{"formula": "m-ZrO₂ (011) slab in vacuum (P21/c, 8 cation layers)", "case": "surface loading of 1 HCl for every 38 Å² of each face", "xc": "r2SCAN+rVV10", "remark": "not checked against measurements", "mean interplanar spacing of cation planes 1 and 2 over both film surfaces, indexed from each surface inwards [angstrom]": 1.427, "mean interplanar spacing of cation planes 2 and 3 over both film surfaces, indexed from each surface inwards [angstrom]": 2.204, "mean interplanar spacing of cation planes 3 and 4 over both film surfaces, indexed from each surface inwards [angstrom]": 1.537, "mean interplanar spacing of cation planes 4 and 5 over both film surfaces, indexed from each surface inwards [angstrom]": 2.164}
{"formula": "a free-standing (112) film of 4 cation layers cut from tetragonal (P42/nmc) HfO2", "case": "indexed on a 3.6 × 3.6 × 5.2 Å cell, bare", "xc": "r2SCAN+rVV10", "remark": "not checked against measurements; the film left that phase as it relaxed, and what it became depends on the search", "mean interplanar spacing of cation planes 1 and 2 over both film surfaces, indexed from each surface inwards [angstrom]": 1.160, "mean interplanar spacing of cation planes 2 and 3 over both film surfaces, indexed from each surface inwards [angstrom]": 2.559}
{"formula": "T-phase (P42/nmc) Hf₀.₅Zr₀.₅O₂ (112) film with 5 layers of metal ions and vacuum on both sides", "case": "indices defined for lattice constants 3.6, 3.6, 5.2 Å, hafnium and zirconium occupying alternate planes, nothing adsorbed", "xc": "r2SCAN+rVV10", "remark": "not checked against measurements; the film left that phase as it relaxed, and what it became depends on the search", "mean interplanar spacing of cation planes 1 and 2 over both film surfaces, indexed from each surface inwards [angstrom]": 1.530, "mean interplanar spacing of cation planes 2 and 3 over both film surfaces, indexed from each surface inwards [angstrom]": 1.919}